Calculations on an O atom (bonded to 1 Ga and 2 Zn; to 2 Ga and 2 Zn without the defect; 3.08 Å from the defect) at an O vacancy holding one H (charge -1; as H on metal; the missing O was bonded to 1 Ga and 3 Zn; nearest metals Zn at 1.8 Å, Zn at 1.9 Å, Zn at 2.0 Å, Ga at 3.0 Å and In at 3.3 Å) in glassy InGaZnO4 with LAK on r2SCAN geometries (remark: such values missed their lab check; a learned potential made the glass; it may ionize in a larger cell; metals trap two of the electrons, and in HSE06 such forms are almost never as stable as charge +1) yield a C_Q(¹⁷O) of 4.50 MHz.